Simulation summary

r²SCAN predicts that InAs [F-43m] (fully relaxed (110)[001] shear deformation) has a distance between the In-As neighbours that the load stretches most (at 0% shear strain) of 2.646 Å, a distance between the In-As neighbours that the load stretches most (at 1.4% shear strain) of 2.652 Å, a distance between the In-As neighbours that the load stretches most (at 3.5% shear strain) of 2.662 Å, a distance between the In-As neighbours that the load stretches most (at 7% shear strain) of 2.680 Å, a distance between the In-As neighbours that the load stretches most (at 10.5% shear strain) of 2.700 Å and a distance between the In-As neighbours that the load stretches most (at 14% shear strain) of 2.723 Å.